DFT results

SrP [P-62m]
functional: an independent-particle absorption spectrum (r²SCAN+rVV10, shifted to HSE06's gap)
refractive-index anisotropy at 589 nm: 0.932
real part of the complex refractive index at 589 nm: 3.10
theoretical optical absorption edge minus bandgap: 0.75 eV

CsPdPtSe3 [C2/m], gap: own, wavelength: 589, thickness: 500
functional: r²SCAN+rVV10
refractive-index anisotropy at 589 nm: 0.321

Sr2MgMoO6 [I4/m]
functional: an independent-particle absorption spectrum (r²SCAN, shifted to HSE06's gap)
refractive-index anisotropy at 589 nm: 0.002
real part of the complex refractive index at 589 nm: 2.25
theoretical optical absorption edge minus bandgap: 0.25 eV

Hg8Sb3O4F15 [P-1]
functional: an independent-particle absorption spectrum (r²SCAN, shifted to HSE06's gap)
refractive-index anisotropy at 589 nm: 0.422
real part of the complex refractive index at 589 nm: 1.95
theoretical optical absorption edge minus bandgap: 0.47 eV

CdTc2O8 [P-3m1]
functional: an independent-particle absorption spectrum (r²SCAN, shifted to HSE06's gap)
refractive-index anisotropy at 589 nm: 0.012
real part of the complex refractive index at 589 nm: 2.01
theoretical optical absorption edge minus bandgap: 0.04 eV

Sc2MoO6 [P312]
functional: an independent-particle absorption spectrum (r²SCAN+rVV10, shifted to HSE06's gap)
refractive-index anisotropy at 589 nm: 0.069
real part of the complex refractive index at 589 nm: 2.47
theoretical optical absorption edge minus bandgap: 0.00 eV

Cs2ScGaBr6 [Fm-3m]
functional: an independent-particle absorption spectrum (r²SCAN+rVV10, shifted to HSE06's gap)
refractive-index anisotropy at 589 nm: 0.000
real part of the complex refractive index at 589 nm: 2.03
theoretical optical absorption edge minus bandgap: 0.13 eV

foordite SnNb2O6
functional: an independent-particle absorption spectrum (r²SCAN, shifted to HSE06's gap)
refractive-index anisotropy at 589 nm: 0.330
real part of the complex refractive index at 589 nm: 2.62
theoretical optical absorption edge minus bandgap: 0.13 eV

KCdSb [P63/mmc]
functional: an independent-particle absorption spectrum (r²SCAN+rVV10, shifted to HSE06's gap)
refractive-index anisotropy at 589 nm: 0.607
real part of the complex refractive index at 589 nm: 3.30
theoretical optical absorption edge minus bandgap: 0.02 eV

petzite (Ag3AuTe2)
functional: an independent-particle absorption spectrum (r²SCAN+rVV10, shifted to HSE06's gap)
refractive-index anisotropy at 589 nm: 0.000

chalcopyrite AgGaSe2
functional: an independent-particle absorption spectrum (r²SCAN+rVV10, shifted to HSE06's gap)
refractive-index anisotropy at 589 nm: 0.142
real part of the complex refractive index at 589 nm: 2.97
theoretical optical absorption edge minus bandgap: 0.15 eV
experimental value: size of the birefringence 0.0328 (ne < no), refractive index 2.57 (chalcopyrite)

tetragonal Sr2MgWO6
functional: an independent-particle absorption spectrum (r²SCAN, shifted to HSE06's gap)
refractive-index anisotropy at 589 nm: 0.007
real part of the complex refractive index at 589 nm: 2.10
theoretical optical absorption edge minus bandgap: 0.23 eV

KCu2TaS4 [P2], gap: own, wavelength: 589, thickness: 500
functional: r²SCAN+rVV10
refractive-index anisotropy at 589 nm: 0.341

Sn3O4 [P21/c]
functional: an independent-particle absorption spectrum (r²SCAN+rVV10, shifted to HSE06's gap)
refractive-index anisotropy at 589 nm: 0.195
real part of the complex refractive index at 589 nm: 2.53
theoretical optical absorption edge minus bandgap: 0.33 eV

GaSe [P-3m1]
functional: an independent-particle absorption spectrum (r²SCAN+rVV10, shifted to HSE06's gap)
refractive-index anisotropy at 589 nm: 0.028
real part of the complex refractive index at 589 nm: 2.90
theoretical optical absorption edge minus bandgap: 0.29 eV
experimental value: GaSe (phase not stated): size of the birefringence 0.35 (single crystal, approximate), refractive index 2.94 (at 589 nm)

PdAu2Cl4 [I4/m]
functional: an independent-particle absorption spectrum (r²SCAN+rVV10, shifted to HSE06's gap)
refractive-index anisotropy at 589 nm: 0.190
real part of the complex refractive index at 589 nm: 2.25
theoretical optical absorption edge minus bandgap: 0.41 eV